Fe4Co2GeSi [#115]
functional: r²SCAN
remark: metallic, and in good metals electrons carry most of the heat
bulk over shear modulus: 2.13
longitudinal sound speed: 6.18 km/s
transverse sound speed: 3.32 km/s
mean sound speed: 3.70 km/s
Debye temperature: 494 K
minimum lattice thermal conductivity: 1.4 W/(m K)

FrIrTeO6 [#74]
functional: r²SCAN
nearest neighbours (Ir–O): 1.91 Å
nearest neighbours (Te–O): 1.93 Å
nearest neighbours (Fr–O): 3.08 Å

zirconium niobium boride (ZrNbB4) [#191]
functional: r²SCAN
colour CIELAB (L*): 77
colour CIELAB (a*): 5
colour CIELAB (b*): 8
colour CIELAB (C*): 9

Ba3SnTeS4 [#63]
functional: r²SCAN+rVV10
electrons per atom (filled shells, Ba 5p): 6.0
band centre from the valence band top (filled shells, Ba 5p): -12.55 eV
electrons per atom (filled shells, Sn 5s): 1.1
band centre from the valence band top (filled shells, Sn 5s): -9.02 eV
electrons per atom (filled shells, Sn 5p): 2.1
electrons per atom (filled shells, Te 5s): 1.9

C6H16Br6N4O4Re [#2]
functional: r²SCAN+rVV10
nearest neighbours (H–O): 0.97 Å
nearest neighbours (N–H): 1.03 Å
nearest neighbours (H–C): 1.08 Å
nearest neighbours (N–C): 1.34 Å
nearest neighbours (H–Br): 2.40 Å
nearest neighbours (Re–Br): 2.52 Å

praseodymium holmium selenide (PrHoSe3) [#63]
functional: r²SCAN+rVV10
electrons per atom (filled shells, Pr 5d): 1.8
electrons per atom (filled shells, Ho 5d): 1.8
electrons per atom (filled shells, Se 4p): 4.7
band centre from the valence band top (filled shells, Se 4p): -2.32 eV

MoBr2Cl3 [P-1]
functional: r²SCAN+U+rVV10
hole mass (at 15° from c): 2.0 m_e
hole mass (at 14° from the normal to the bc plane): 3.1 m_e
hole mass (at 10° from b): 7.0 m_e

monoclinic Li3AlF6
functional: r²SCAN
nearest neighbours (Al–F): 1.79 Å
nearest neighbours (Li–F): 1.82 Å

potassium lead bismuth chloride (KPb2BiCl8) [#10]
functional: r²SCAN+rVV10
field gradient Vzz (K): 1.08 ×10²¹ V/m²
field gradient's asymmetry (K): 0.12
quadrupole coupling size (K): 1.57 MHz
highest NQR line (K): 0.786 MHz
field gradient Vzz (Pb): -9.62 ×10²¹ V/m²
field gradient's asymmetry (Pb): 0.74

TiPd6Ag intermetallic [#123]
functional: r²SCAN
mean Bader charge (Ti): 1.61 e
mean Bader charge (Pd): -0.29 e
mean Bader charge (Ag): 0.11 e

CsEuBrCl2 [#127]
functional: r²SCAN+rVV10
quadrupole coupling size (Eu): 155 MHz
highest NQR line (Eu): 46.5 MHz
field gradient Vzz (Br): 4.87 ×10²¹ V/m²
field gradient's asymmetry (Br): 0.00
quadrupole coupling size (Br): 36.3 MHz
highest NQR line (Br): 18.2 MHz

strontium niobium molybdenum oxide (Sr3Nb2MoO9) [#164]
functional: r²SCAN+U
shear modulus: 86.5 GPa
Young's modulus: 223 GPa
Poisson ratio: 0.29
density: 5.76 g/cm³
hydrostatic bulk modulus: 177 GPa
universal anisotropy index: 0.64